Simulation summary

crystal; symmetry; theory; remark; energy of formation [eV/atom]; experimental value
CdHgTe₂; R3m; LDA; -; -0.26; -
ZrSiO₄; I-4m2; PBEsol; -; -2.94; ZrSiO4 (zircon, I41/amd): formation enthalpy -2023.8 kJ/mol (298 K)
Ho2NiGa12; P4/nbm; PBE; -; -0.35; -
InB₂P₃; Cmcm; MACE-MPA-0 (machine-learned potential); doubtful: it includes the strain energy of another functional's geometry; 0.25; -